1. rhombohedral NaAcS2 (R-3m, rhombohedral), (0001)-oriented surface: r2SCAN+rVV10 surface energy σ 0.49 J m⁻²